Q: What does DFT (PBEsol) give for cubic Y4N3 [#217]?
A: The mean atomic volume is 17 Å³/atom.

Task: estimate the ensemble Monte Carlo (on r2SCAN's valleys corrected by HSE06) result for orthorhombic InZnLiN2 [#24].
Answer: peak drift velocity vp of electrons 3.37 10⁷ cm/s, electric field to reach 90% of the maximum electron drift velocity 44 kV/cm, Monte Carlo electron mobility along the field 2600 cm2/V·s and average electron transit velocity for the first 50 nm traveled in a 300 kV/cm field 4.94 10⁷ cm/s

Q: What does r2SCAN+rVV10 give for monoclinic Al2NaKSb8 [#6]?
A: The mean atomic volume is 32 Å³/atom.

Q: What does derived from Eliashberg theory (on r2SCAN's linear response, with PBEsol's spin-orbit correction) give for NiAs-type PdTe?
A: The clean-limit depairing current density is 39 MA/cm².

Q: What does r2SCAN+rVV10 give for ZnIn2Ga2As4Te [P1]?
A: The modulus of rigidity is 33 GPa and the Young's modulus E is 84 GPa.

Q: What does HSE06 hybrid DFT give for rhombohedral Ge4Te3S [#160]?
A: The calculated smallest direct band-gap energy Eg,dir is 0.35 eV.

Q: What does r2SCAN+D4 give for Li7I8 [C2/m]?
A: The E_f is -1.3 eV per atom.

Task: estimate the r2SCAN+rVV10 result for tetragonal SnRu4Zr2Ge [#123].
Answer: calculated Eg 0.1 eV

Task: estimate the r2SCAN+rVV10 result for Tl3GeTe3 [R-3].
Answer: mean atomic volume 35 Å³/atom

Q: What does r2SCAN meta-GGA give for orthorhombic InNbRb4P4 [#23]?
A: The modulus of rigidity is 9 GPa and the Young's modulus E is 25 GPa.

Task: estimate the derived from AMSET without the carriers' screening of phonons (r2SCAN's bands fitted to HSE06's, with spin-orbit coupling), and from the phonons' Boltzmann equation (r2SCAN+U) result for monoclinic AuCu8Ag3O6 [#12] (temperature: 300).
Answer: maximum n-type thermoelectric figure of merit at 600 K (κL scaled from 300 K) 0.58

Q: What does r2SCAN meta-GGA give for orthorhombic NbMgLi2O2F3 [#44]?
A: The net magnetization is 0.0 Bohr magnetons per atom.

Q: What does r2SCAN+U give for orthorhombic Pt3CuO4 [#65]?
A: The modulus of rigidity is 45 GPa and the Young's modulus E is 125 GPa.

Task: estimate the Boltzmann equation in r2SCAN result for orthorhombic HfPtO4 [#62] (temperature: 300).
Answer: r2SCAN BTE lattice thermal conductivity at 300 K, averaged over x, y and z 20.33 W m-1 K-1, lowest directional κL at 300 K (r2SCAN) 2.46 W m-1 K-1, lattice thermal conductivity anisotropy κ_max/κ_min at 300 K (r2SCAN) 19.2, average frequency-normalised phonon broadening at 300 K at the r2SCAN level 0.9 % and fraction of the phonon thermal conductivity carried by interband tunneling at 300 K (r2SCAN BTE) 1.00 %

Task: estimate the r2SCAN+U result for rhombohedral MoAlO3 [#160].
Answer: mass density 5.39 g/cm3 and energy relative to competing phases 13 meV per atom

Task: estimate the r2SCAN meta-GGA result for tetragonal SnRb4O4 [#142].
Answer: mass density 4.52 g/cm3, energy relative to competing phases 100 meV per atom and cohesive energy of the solid 3.48 eV per atom